Computed values

Task: estimate the r2SCAN meta-GGA result for LiTlMg2Te3 in P3m1, trigonal.
Answer: volume 32.1 Å³ per atom

Task: estimate the rev-vdW-DF2 result for GeCl3 in R-3, rhombohedral.
Answer: volume 30.4 Å³ per atom